First-principles data

| formula | symmetry | functional | result |
|---|---|---|---|
| ZrTa8Nb2 | C2/m | DFT (r2SCAN) | stiffness coefficient c46 -0.7 GPa |
| LaGaF6 | Fm-3m, No. 225 | DFT (r2SCAN) | stiffness coefficient c11 209 GPa; stiffness coefficient c12 22.7 GPa; stiffness coefficient c44 11.1 GPa |
| Y4Fe4In | C2/m, No. 12 | DFT (r2SCAN) | stiffness coefficient c44 46.1 GPa; stiffness coefficient c55 19.3 GPa; stiffness coefficient c66 32.9 GPa; stiffness coefficient c15 -1.5 GPa; stiffness coefficient c25 -2.0 GPa; stiffness coefficient c35 -5.2 GPa |
| Sc5Ga5Al2 | C2/m, No. 12 | DFT (r2SCAN) | stiffness coefficient c44 75.8 GPa; stiffness coefficient c55 36.8 GPa; stiffness coefficient c66 81.2 GPa; stiffness coefficient c15 0.2 GPa; stiffness coefficient c25 -11.6 GPa; stiffness coefficient c35 24.7 GPa |
| SrSn2P2 | P-3m1, No. 164 | r²SCAN+rVV10 | stiffness coefficient c11 87.7 GPa; stiffness coefficient c12 26.8 GPa; stiffness coefficient c13 15.5 GPa; stiffness coefficient c33 44.7 GPa; stiffness coefficient c44 18.5 GPa; stiffness coefficient c14 4.2 GPa |
| Ca2RuIrO6 | C2/m, No. 12 | DFT (r2SCAN) | stiffness coefficient c11 232 GPa; stiffness coefficient c12 105 GPa; stiffness coefficient c13 130 GPa; stiffness coefficient c22 395 GPa; stiffness coefficient c23 75.0 GPa; stiffness coefficient c33 370 GPa |
| Ca2Pt2In | C2/c | DFT (r2SCAN) | stiffness coefficient c11 127 GPa; stiffness coefficient c12 51.5 GPa; stiffness coefficient c13 65.1 GPa; stiffness coefficient c22 110 GPa; stiffness coefficient c23 52.6 GPa; stiffness coefficient c33 124 GPa |
| K2Th(AsO4)2 | P21/c | DFT (r2SCAN) | stiffness coefficient c46 2.1 GPa |